Ni2Ge (dinickel germanide) (P6_3/mmc), (0001) surface
functional: r2SCAN
r2SCAN molecular adsorption energy of H2S: -1.08 eV

titanium vanadium carbide Ti2VC3 (C2/m)
functional: r2SCAN
atomic volume: 9.7 Å³/atom

Y3AlBr3 (Pm-3m), (100) surface
functional: r2SCAN
remark: on the Y2AlBr side of (100), nearest to Al
E_FS(H2 dissociation, adjacent fragments, r²SCAN): -0.92 eV

Hg4CdTeS4 (I-4), start: HSE06
functional: G0W0 from HSE06
lowest direct QP gap from one-shot GW starting from HSE06: 0.78 eV
minimum direct gap minus fundamental gap (G0W0 on HSE06): 0.00 eV